A neutral Ti-on-Mg antisite in Mg2TiIn3S8 in R-3m (28-atom cell) was studied in r2SCAN, where its net spin moment of the cell equals 3.989 μB and its largest spin moment on one atom equals 1.219 μB.
Within PBEsol, Pb substituting for In in wurtzite InAs in P63mc (1 in 24) (remark: doubtful) is found to have a net spin moment of the cell of 0.242 μB and a largest spin moment on one atom of 0.024 μB.
Within PBEsol, a phosphorus-on-oxygen substitution ($\mathrm{P_{O}}$) (site 6 of 8) in Ga$_{3}$AlSiO$_{8}$ in Cm (1 of 16 replaced) (remark: doubtful) is found to have a net spin moment of the cell of 0.500 μB and a largest spin moment on one atom of 0.195 μB.
Within r2SCAN, a neutral gallium monovacancy ($\mathrm{V_{Ga}}$) (next to 3 As and 1 P) in In$_{2}$GaPAs$_{2}$ in P3m1 (calculated in a cell of 48 atoms) (remark: doubtful: the moment doesn't fit the electron count, so bands are partly filled on this k-mesh) is found to have a net spin moment of the cell of 1.666 μB and a largest spin moment on one atom of 0.223 μB.
Within PBEsol, a neutral H interstitial in vacancy-ordered double perovskite Rb2HfCl6 in Fm-3m (36-atom cell) is found to have a net spin moment of the cell of 1 μB and a largest spin moment on one atom of 0.211 μB.
Within PBEsol, a neutral bismuth monovacancy ($\mathrm{V_{Bi}}$) (next to 2 S and 4 Te) in a sheet of Bi$_{2}$Sb$_{2}$STe$_{5}$ (calculated in a cell of 20 atoms) (remark: doubtful: the cell, or its vacuum, may be too small for this result) is found to have a net spin moment of the cell of 0.314 μB and a largest spin moment on one atom of 0.028 μB.
Within r2SCAN, a cobalt-on-niobium substitution ($\mathrm{Co_{Nb}}$) in M-YNbO$_{4}$ (1 of 4 replaced) is found to have a net spin moment of the cell of 4 μB and a largest spin moment on one atom of 2.479 μB.
Within PBEsol, Sb substituting for Si (6-fold site) in BaSi4O9 in P-6c2 (1 in 8) is found to have a net spin moment of the cell of 0.998 μB and a largest spin moment on one atom of 0.300 μB.
An antimony-on-selenium substitution ($\mathrm{Sb_{Se}}$) (site 1 of 3) in Cd$_{7}$Se$_{3}$Te$_{4}$ in R3m (1 of 9 replaced) was studied in r2SCAN+D4 (remark: doubtful: the moment doesn't fit the electron count, so bands are partly filled on this k-mesh), where its net spin moment of the cell equals 0.556 μB and its largest spin moment on one atom equals 0.124 μB.
A neutral interstitial nitrogen atom ($\mathrm{N_{i}}$) in CrAl$_{7}$ in Fm-3m (calculated in a cell of 32 atoms) was studied in MS1 (remark: doubtful), where its net spin moment of the cell equals 13.36 μB.
Within TASK, a neutral iodine monovacancy ($\mathrm{V_{I}}$) (site 1 of 6) in ordered In$_{0.5}$Al$_{0.5}$I$_{2}$ in P2$_{1}$/m (calculated in a cell of 24 atoms) is found to have a net spin moment of the cell of 1 μB and a largest spin moment on one atom of 0.167 μB.
Within r2SCAN+rVV10, a neutral interstitial oxygen atom ($\mathrm{O_{i}}$) in NaFeAlH$_{6}$ in P312 (calculated in a cell of 72 atoms) is found to have a net spin moment of the cell of 2 μB.
A chlorine-on-oxygen substitution ($\mathrm{Cl_{O}}$) in Ba$_{2}$Mn$_{2}$As$_{2}$O in C2/m (1 of 4 replaced) was studied in LDA+U (remark: doubtful), where its net spin moment of the cell equals 0.000 μB and its largest spin moment on one atom equals 4.489 μB.
Within AM05, a lead-on-boron substitution ($\mathrm{Pb_{B}}$) in Mg$_{3}$BN$_{3}$ in P4/mmm (1 of 8 replaced) (remark: doubtful) is found to have a net spin moment of the cell of 0.014 μB and a largest spin moment on one atom of 0.003 μB.
A barium-on-cesium substitution ($\mathrm{Ba_{Cs}}$) in Cs$_{2}$NaFeBr$_{6}$ in I4/mmm (1 of 6 replaced) was studied in r2SCAN (remark: not the ground state), where its net spin moment of the cell equals 14 μB and its largest spin moment on one atom equals 3.978 μB.
Within r2SCAN, a neutral interstitial hydrogen atom ($\mathrm{H_{i}}$) in Cs$_{2}$AgCl$_{3}$ in Pnma (calculated in a cell of 48 atoms) is found to have a net spin moment of the cell of 1 μB and a largest spin moment on one atom of 0.252 μB.
Within BEEF-vdW, a rhenium-on-yttrium substitution ($\mathrm{Re_{Y}}$) in rock-salt YN (1 of 16 replaced) is found to have a net spin moment of the cell of 2.002 μB and a largest spin moment on one atom of 1.414 μB.
A neodymium-on-lanthanum substitution ($\mathrm{Nd_{La}}$) in LaCuO$_{3}$ in Ama2 (1 of 6 replaced) was studied in PBEsol, where its net spin moment of the cell equals 3 μB and its largest spin moment on one atom equals 2.535 μB.
Within TASK, a niobium-on-gallium substitution ($\mathrm{Nb_{Ga}}$) in NaCl-type GaN (1 of 27 replaced) (remark: doubtful: the moment doesn't fit the electron count, so bands are partly filled on this k-mesh) is found to have a net spin moment of the cell of 1.556 μB and a largest spin moment on one atom of 1.067 μB.
Within r2SCAN+D3(BJ), a neutral interstitial boron atom ($\mathrm{B_{i}}$) in Sb$_{3}$Te$_{2}$S in P-3m1 (calculated in a cell of 48 atoms) (remark: doubtful: the moment doesn't fit the electron count, so bands are partly filled on this k-mesh) is found to have a net spin moment of the cell of 0.640 μB and a largest spin moment on one atom of 0.055 μB.
A silver-on-cadmium substitution ($\mathrm{Ag_{Cd}}$) (site 2 of 2) in AcCd$_{2}$BiO$_{6}$ in R3 (1 of 6 replaced) was studied in PBEsol (remark: doubtful: the moment doesn't fit the electron count, so bands are partly filled on this k-mesh), where its net spin moment of the cell equals 1.121 μB and its largest spin moment on one atom equals 0.409 μB.
A phosphorus-on-oxygen substitution ($\mathrm{P_{O}}$) in Ba$_{2}$TiSnO$_{6}$ in Fm-3m (1 of 24 replaced) was studied in r2SCAN+D3(BJ), where its net spin moment of the cell equals 1 μB and its largest spin moment on one atom equals 0.427 μB.
A neutral interstitial hydrogen atom ($\mathrm{H_{i}}$) in Li$_{2}$PtF$_{6}$ in P4$_{2}$/mnm (calculated in a cell of 36 atoms) was studied in r2SCAN+rVV10, where its net spin moment of the cell equals 1 μB and its largest spin moment on one atom equals 0.311 μB.
A neutral Sr vacancy in Sr2LaSbO6 in P21/c (40-atom cell) was studied in r2SCAN, where its net spin moment of the cell equals 2 μB and its largest spin moment on one atom equals 0.247 μB.